DFT results

* In3GaAl2As5P [Cm]: evGW0@r²SCAN calculated band gap 1.56 eV